Crystal & Space group & Case & Theory & Remark & D(E) averaged from about 0.2 eV below to about 0.2 eV above E_F [states/eV per atom] \\
\hline
Pb8Te & I4/mmm & (001) surface, 5.0 Å film & LDA & doubtful & 0.208 \\